Simulation summary

[PBE+D3(BJ)] InSbCl3I3 (P3, #143): lowest optical phonon at the zone centre (negative if imaginary) = 48.61 cm⁻¹, mean electronic relative permittivity = 5.079, long-wavelength refractive index (mean over directions) = 2.254
[DFT-PBEsol] W2Mo2Ru3Rh (Pm, #6), uniaxial strain ε = -1.2% along [100]: volume = 14 Å³/atom